Compound, Case, Functional, Remark, Result
the aqueous cleavage of the Si-O bond of SiF2-O in the ring SiF2O(SiH2O) (a cluster model of strained SiO2) by HF2⁻, "3 further explicit waters, etchant at 1 mol/L, an alternative to the lowest path found, associative path", PBE0-D3(BJ)/SMD//B3LYP-D4, "this method missed its lab check; rough, as a constrained structure stands in for a saddle", largest free energy barrier at 25 °C measured from the reactants or any preceding minimum 33.2 kJ/mol
water attack on cluster-modeled SiGe (SiH(GeH3)2-GeH3) with Si-Ge bond rupture in aqueous solution, "pure water, 3 explicit water molecules added, via the associative pathway", PBE0-D3(BJ)/SMD//B3LYP-D4, this method missed its lab check; ωB97M-V's barriers for Ge and SiGe are far above those from measured etch rates, largest free energy barrier at 25 °C measured from the reactants or any preceding minimum 120.0 kJ/mol; log10 of the Eyring rate constant per bond (s⁻¹) in pure water at 25 °C -8.2